DFT results

crystal  space group  system  theory  remark  principal ¹⁸³W hyperfine coupling constant (smallest in magnitude) [MHz]  intermediate-magnitude principal value of A(¹⁸³W) [MHz]  A(¹⁸³W) principal value (largest in magnitude) [MHz]
ZrHfO4  Pc  defect pair of a missing Hf atom and a W dopant on a Hf site, polar orthorhombic phase, Hf and Zr in alternate (001) planes, charge -1, spin 1/2, about C1 symmetry, nucleus: W with 7 O at 1.74 to 2.30 Å, part of the defect, 3.67 Å from the atom with the most spin  HSE06  transition-metal guests' couplings missed their lab check; this charge is never the stable one; the PAW potential made test molecules' isotropic parts too large; the isotropic part lacks core polarization; in a test radical the isotropic part was over 25% off the all-electron value  -0.03  0.09  0.13